DFT results

According to r²SCAN, Ni3CoS4 (P-43m, no. 215) has an ε_2^inter(0.5 eV) of 32, an ε_2^inter(0.75 eV) of 23, an ε_2^inter(1 eV) of 25, an ε_2^inter(1.25 eV) of 25, an ε_2^inter(1.5 eV) of 19 and an ε_2^inter(2 eV) of 8.6.